First-principles data

## rhombohedral CrIn6O12 (space group No. 148)
DFT (PBEsol) results
remark: doubtful
hole eff. mass (directional harmonic avg.): 6.410 m_e